According to r²SCAN, Ag at the Σ11 (332)[1-10] symmetric tilt grain boundary in fcc Cu (one solute atom per 1.20 nm²) (remark: not checked against measurements) has a free-surface segregation energy, ΔE$_{seg}$^FS, relative to substitutional solute in bulk Cu, with the solute where cleavage leaves it (negative = segregation favored) of -0.59 eV.
According to r²SCAN, Co at the Cu(111)/Ta$_2$N(0001) coincidence interface (trigonal Ta$_2$N, Ta-terminated) (one solute atom per 0.72 nm², matched at 13:9 surface cells, rotated by 13.9°, Ta2N strained by -1.2% and -1.2%) (remark: not checked against measurements; an idealized interface, with no sites tried inside the Ta2N; the conductor would break within itself first) has a surface segregation energy E$_{seg}$^surf relative to substitution in bulk Cu, solute on the Ta$_2$N fracture surface (negative if bound) of -0.20 eV.
At the r²SCAN level, Pd-doped Cu(111)/bcc Ta(110) coincidence interface (one solute atom per 0.78 nm², matched at 14:10 surface cells, rotated by 10.2°, Ta strained by 3.1% and -2.7%) (remark: not checked against measurements; an idealized interface, with no sites tried inside the Ta; the conductor would break within itself first) shows an E(solute on Ta fracture surface) − E(substitutional solute in bulk Cu) of -0.77 eV.
At the r²SCAN level, interfacial In in the Cu(111)/Si$_3$N$_4$(0001) coincidence interface (beta polymorph of Si$_3$N$_4$) (one solute atom per 0.50 nm², matched at 9:1 surface cells, rotated by 0°, Si3N4 strained by -0.3% and -0.3%) (remark: not checked against measurements; an idealized interface, with no sites tried inside the Si3N4; the conductor would break within itself first; the fracture surfaces are metastable) shows a fracture-surface segregation energy of a solute in Cu, from a bulk substitutional site to the Cu fracture surface, negative if bound of -1.39 eV.
At the r²SCAN level, Mn at the coincidence interface of Cu(111) with Ti-terminated TiN(111) (one solute atom per 0.66 nm², matched at 4:3 surface cells, rotated by 30°, TiN strained by -2.4% and -2.4%) (remark: not checked against measurements; an idealized interface, with no sites tried inside the TiN; the conductor would break within itself first) shows a surface segregation energy E$_{seg}$^surf relative to substitution in bulk Cu, solute on the TiN fracture surface (negative if bound) of 0.35 eV.
According to r²SCAN, magnesium at the coincidence-lattice interface of copper (111) with the tantalum-terminated (0001) face of WC-type TaN (one solute atom per 0.66 nm², matched at 4:3 surface cells, rotated by 30°, TaN strained by -0.6% and -0.6%) (remark: not checked against measurements; an idealized interface, with no sites tried inside the TaN; the host has moments that may be an artifact; the conductor would break within itself first) has a fracture-surface segregation energy of a solute in Cu, from a bulk substitutional site to the Cu fracture surface, negative if bound of -0.59 eV.
At the r²SCAN level, ruthenium at the coincidence-lattice interface between Cu(111) and the C-terminated ($\bar{1}$$\bar{1}$$\bar{1}$) face of cubic 3C-SiC (one solute atom per 0.72 nm², matched at 13:9 surface cells, rotated by 13.9°, SiC strained by -1.4% and -1.4%) (remark: not checked against measurements; an idealized interface, with no sites tried inside the SiC; includes a transfer of charge that parted faces wouldn't have) shows a surface segregation energy E$_{seg}$^surf relative to substitution in bulk Cu, solute on the SiC fracture surface (negative if bound) of 0.16 eV.
According to r2SCAN+rVV10, Co solute at the Cu(111)∥BLG coincidence-lattice interface (one solute atom per 0.66 nm², matched at 12:13 surface cells, rotated by 16.1°, graphene strained by -1.5% and -1.5%) (remark: not checked against measurements; an idealized interface, with no sites tried inside the graphene) has a free-surface segregation energy from a substitutional site in bulk Cu (negative if bound) (solute on the graphene fracture surface) of 3.61 eV.
At the r²SCAN level, Ag at the coincidence interface of Cu(111) with Ti(0001) (one solute atom per 0.66 nm², matched at 4:3 surface cells, rotated by 30°, Ti strained by -0.6% and -0.6%) (remark: not checked against measurements; an idealized interface, with no sites tried inside the Ti; the conductor would break within itself first) shows an E(solute on Ti fracture surface) − E(substitutional solute in bulk Cu) of -0.55 eV.
At the r²SCAN level, Co at the coincidence interface of Cu(111) with O-terminated α-quartz SiO2(0001) (one solute atom per 0.66 nm², matched at 4:1 surface cells, rotated by 0°, SiO2 strained by 2.8% and 2.8%) (remark: not checked against measurements; an idealized interface, with no sites tried inside the SiO2; the conductor would break within itself first; the bare oxygen-rich face may have a lower form) shows a fracture-surface segregation energy of a solute in Cu, from a bulk substitutional site to the Cu fracture surface, negative if bound of -0.14 eV.
At the r²SCAN level, aluminum at the coincidence-lattice interface between the (111) face of Cu and the (0001) face of Ru (one solute atom per 0.72 nm², matched at 13:12 surface cells, rotated by 16.1°, Ru strained by -2.7% and -2.7%) (remark: not checked against measurements; an idealized interface, with no sites tried inside the Ru; the conductor would break within itself first) shows an E(solute on Ru fracture surface) − E(substitutional solute in bulk Cu) of 0.36 eV.
At the r2SCAN+rVV10 level, Sn at the coherent interface of Cu(111) with two sheets of h-BN (one solute atom per 0.66 nm², matched at 1:1 surface cells, rotated by 0°, BN strained by 0.7% and 0.7%) (remark: not checked against measurements; an idealized interface, with no sites tried inside the BN; includes a transfer of charge that parted faces wouldn't have) shows a surface segregation energy E$_{seg}$^surf relative to substitution in bulk Cu, solute on the BN fracture surface (negative if bound) of 2.46 eV.